Compound & Symmetry & Case & Functional & Remark & Result \\
\hline
ordered Mg$_{0.5}$Cd$_{0.5}$Se & P-4m2 & - & r²SCAN & - & thermal-expansion term (dE_g/dT)_TE at 300 K -0.03 meV/K; zero-point lattice expansion (ZPLE) contribution to the band gap ZPR -14 meV; band gap shift at 300 K due to zero-point and thermal lattice expansion -15 meV \\
orthorhombic MgGeN$_{2}$ & Pna2$_{1}$ & - & r²SCAN & signs depend on the cell's orientation & r$_{33}$ 0.82 pm/V; r$_{23}$ -0.31 pm/V; r$_{13}$ -0.20 pm/V; r$_{51}$ -0.10 pm/V; r$_{42}$ -0.08 pm/V \\
PdGeS & Pca21 & - & HSE06 + SOC & - & intrinsic σ/τ at 300 K 0.00037 ×10¹⁸ per Ω m s; intrinsic σ/τ at 600 K 0.095 ×10¹⁸ per Ω m s; intrinsic σ/τ at 900 K 0.79 ×10¹⁸ per Ω m s \\
Nd2AlO3N & I4mm & at 600 K & r²SCAN & - & phonon thermal conductivity (κ$_{ph}$) 4.4 W/m-K; isotopically pure κ$_{ph}$ 4.4 W/m-K; lattice thermal conductivity at a grain size of 100 nm 3.6 W/m-K; lattice thermal diffusivity α$_{L}$ 1.4 mm²/s; ρc_v 3.12 MJ/(m³ K); heat-capacity-weighted phonon–phonon linewidth in per cent of frequency 5.5 \\
αII-VO(PO$_{4}$) & - & - & r²SCAN+rVV10 & - & u$_{rms}$ of V along c at 298 K 0.089 Å; u$_{rms}$,⊥c(V, 298 K) 0.064 Å; u$_{rms}$ of P along c at 298 K 0.095 Å; u$_{rms}$,⊥c(P, 298 K) 0.061 Å; u$_{rms}$ of O along c at 298 K 0.104 Å; u$_{rms}$,⊥c(O, 298 K) 0.093 Å \\
PbBPO$_{5}$ & P3$_{1}$21 & valence-band holes & r²SCAN + SOC & - & Seebeck coefficient S at T = 900 K and doping concentration 1e+18 cm⁻³ 770 μV/K; Seebeck coefficient S at T = 900 K and doping concentration 1e+19 cm⁻³ 572 μV/K; Seebeck coefficient S at T = 900 K and doping concentration 1e+20 cm⁻³ 374 μV/K; Seebeck coefficient S at T = 900 K and doping concentration 1e+21 cm⁻³ 175 μV/K \\
MgRuO$_{4}$ & Pnc2 & at 600 K & r²SCAN & - & phonon thermal conductivity (κ$_{ph}$) 4.5 W/m-K; isotopically pure κ$_{ph}$ 4.6 W/m-K; lattice thermal conductivity at a grain size of 100 nm 3.8 W/m-K; lattice thermal diffusivity α$_{L}$ 1.3 mm²/s; ρc_v 3.62 MJ/(m³ K); heat-capacity-weighted phonon–phonon linewidth in per cent of frequency 4.1 \\
KCaF3 & Pnma & holes & HSE06 + SOC & The holes are so heavy that they may hop rather than move in bands, which the calculation assumes & Seebeck coefficient S at T = 600 K and doping concentration 1e+18 cm⁻³ 940 μV/K; Seebeck coefficient S at T = 600 K and doping concentration 1e+19 cm⁻³ 742 μV/K; Seebeck coefficient S at T = 600 K and doping concentration 1e+20 cm⁻³ 544 μV/K; Seebeck coefficient S at T = 600 K and doping concentration 1e+21 cm⁻³ 346 μV/K \\